formula, symmetry, system, method, remark, isotropic component of the aluminum-27 hyperfine interaction [MHz], b(²⁷Al) = (A_∥ − A_iso)/2 [MHz]
theta-Al2O3, "C2/m, #12", "aluminum monovacancy (V_Al), charge +2, spin 3/2, on the Al site with 4 O at a mean 1.77 Å, about C1 symmetry, nucleus: Al with 6 O at 1.78 to 2.10 Å, part of the defect, 3.49 Å from the atom with the most spin", r2SCAN on HSE06 geometries, "a lower, rearranged state exists; the state is in doubt; the ground state is unsure; the isotropic part lacks core polarization", -9.62, 0.38